[PBEsol on rescaled r2SCAN geometries] MoP in No. 187, free-standing (0001) slab, 1.11 nm thick,, 7 atomic layers, both faces Mo-terminated, with 5.5 O atoms/nm² adsorbed in an ordered layer on the top face, 300 K, current along [11-20] (remark: not checked against measurements): ballistic conductance per unit width at E − EF = -0.2 eV = 9.26 G₀/nm, ballistic conductance per unit width at E − EF = -0.1 eV = 8.65 G₀/nm, ballistic conductance per unit width at E − EF = +0.1 eV = 6.62 G₀/nm, ballistic conductance per unit width at E − EF = +0.2 eV = 6.02 G₀/nm
[r2SCAN on rescaled PBEsol geometries] Pt in Fm-3m, free-standing 4.07 nm thick (111) film, 18 atomic layers, 300 K, current along [10-1] (remark: not checked against measurements): ballistic conductance per unit width at E − EF = -0.2 eV = 97.1 G₀/nm, ballistic conductance per unit width at E − EF = -0.1 eV = 99.4 G₀/nm, ballistic conductance per unit width at E − EF = +0.1 eV = 80.2 G₀/nm, ballistic conductance per unit width at E − EF = +0.2 eV = 68.7 G₀/nm
[r2SCAN] Cu in Fm-3m, free-standing 0.89 nm thick (100) film, 5 atomic layers, 300 K, current along [001] (remark: not checked against measurements): conductance per unit width in the ballistic limit = 12.0 G₀/nm, area-specific ballistic conductance G_bal/A = 1.04 ×10¹⁵ S/m², specific ballistic conductance (G/A) divided by its bulk value = 0.936, (σ/τ)/(σ/τ)_bulk at equal constant τ = 0.886
[RPBE on rescaled r2SCAN geometries] Al3Sc in Pm-3m, free-standing 1.89 nm thick (111) film, 8 atomic layers, with 3.5 H atoms/nm² adsorbed in an ordered layer on the top face, 300 K, current along [1-21] (remark: not checked against measurements): conductance per unit width in the ballistic limit = 8.00 G₀/nm, area-specific ballistic conductance G_bal/A = 0.324 ×10¹⁵ S/m², specific ballistic conductance (G/A) divided by its bulk value = 0.583, (σ/τ)/(σ/τ)_bulk at equal constant τ = 0.349, ballistic conductance ratio G/G_clean (same crystallographic direction) = 0.871
[RPBE on rescaled r2SCAN geometries] Si2W in No. 139, free-standing (110) slab, 0.45 nm thick,, 2 atomic layers, 300 K, current along [1-10] (remark: not checked against measurements): conductance per unit width in the ballistic limit = 4.89 G₀/nm, area-specific ballistic conductance G_bal/A = 0.826 ×10¹⁵ S/m², specific ballistic conductance (G/A) divided by its bulk value = 6.22, (σ/τ)/(σ/τ)_bulk at equal constant τ = 2.74
[r2SCAN on rescaled PBEsol geometries] Co in No. 225, free-standing (100) slab, 1.73 nm thick,, 10 atomic layers, 300 K, current along [001] (remark: not checked against measurements): ballistic conductance per unit width at E − EF = -0.2 eV = 27.6 G₀/nm, ballistic conductance per unit width at E − EF = -0.1 eV = 27.2 G₀/nm, ballistic conductance per unit width at E − EF = +0.1 eV = 27.8 G₀/nm, ballistic conductance per unit width at E − EF = +0.2 eV = 28.7 G₀/nm
[r2SCAN] Ta in No. 229, free-standing (100) slab, 2.98 nm thick,, 18 atomic layers, 300 K, current along [011] (remark: not checked against measurements): conductance per unit width in the ballistic limit = 49.5 G₀/nm, area-specific ballistic conductance G_bal/A = 1.29 ×10¹⁵ S/m², specific ballistic conductance (G/A) divided by its bulk value = 0.757, (σ/τ)/(σ/τ)_bulk at equal constant τ = 0.666
[r2SCAN] Mo in No. 229, free-standing (111) slab, 0.73 nm thick,, 8 atomic layers, with 5.8 Cl atoms/nm² adsorbed in an ordered layer on the top face, 300 K, current along [10-1] (remark: not checked against measurements): ballistic conductance per unit width at E − EF = -0.2 eV = 5.85 G₀/nm, ballistic conductance per unit width at E − EF = -0.1 eV = 5.98 G₀/nm, ballistic conductance per unit width at E − EF = +0.1 eV = 4.86 G₀/nm, ballistic conductance per unit width at E − EF = +0.2 eV = 3.33 G₀/nm